hexagonal ordered Ga0.5Al0.5Te (P6_3mc, #186) by DD-r²SCANH with spin-orbit coupling → calculated E_g 1.48 eV
NaTlGa2Te3 (C2/m) by r²SCAN+rVV10 → shear elastic modulus 15 GPa, Young's modulus E 38 GPa
YTc3Si2 (Cccm) by r²SCAN+rVV10 (remark: the magnetic order is undecided) → total magnetic moment per atom 0.00 μ_B/atom
monoclinic SrW2O6 (C2/m, #12) by Boltzmann equation in r²SCAN+U (remark: without scattering by spins) → lattice thermal conductivity anisotropy κ_max/κ_min at room temperature (r2SCAN+U, BTE) 1.93, lattice thermal conductivity along the least conductive direction at room temperature (BTE, r2SCAN+U) 3.01 W/m-K, mean phonon thermal conductivity κ_ph at room temperature calculated using r2SCAN with a Hubbard U correction 4.70 W/m-K
hexagonal Fe3AlTe2 (P6_3/mmc, #194) by r2SCAN → calculated E_g 0.00 eV
monoclinic HgBiSb (Cm, #8) by r²SCAN+rVV10 → total magnetic moment per atom 0.00 μ_B/atom
HfTi3N4 (Pm-3m), spin-orbit: if heavy by Eliashberg theory (on r²SCAN's linear response, with PBEsol's spin-orbit correction) → superconducting transition temperature from isotropic Eliashberg theory 13.9 K, superconducting transition temperature from anisotropic Eliashberg theory in r2SCAN, including any correction for spin-orbit coupling 14.4 K, electron-phonon coupling strength 0.87, α²F-weighted log-average phonon energy from r2SCAN, including any correction for SOC 27.5 meV, r2SCAN electronic specific heat coefficient γ, including any spin-orbit correction 14.69 mJ/(mol K²), clean-limit London penetration depth (r2SCAN, with any spin-orbit correction) 35 nm
monoclinic MnCoSi4(12-1) (C2/m, #12), spin-paired calculation by r2SCAN → surface energy γ 1.98 J m-2
rhombohedral CaScZnGaAs2O2 (R3m, #160), carriers: electrons by HSE06 with spin-orbit coupling where it matters, at 300 K → electron density-of-states effective mass (HSE06) 1.66 m_0
trigonal LaZrSbO6 (P312, #149) by PBE0 → total magnetic moment per atom 0.00 μ_B/atom
monoclinic Si13F42 (Pm, #6) by HSE06 → formation energy per atom -3.11 eV atom⁻¹
orthorhombic In6Ga (Pbcm, #57) by r2SCAN → mean interband contribution to Im ε between 800 and 2500 nm 109.3, volume-normalized absorption cross-section of a small spherical particle in water, averaged over λ = 700–1350 nm 0.9 μm² per μm³, volume-normalized absorption cross-section of a small spherical particle in water, averaged over λ = 400–700 nm 4.0 μm² per μm³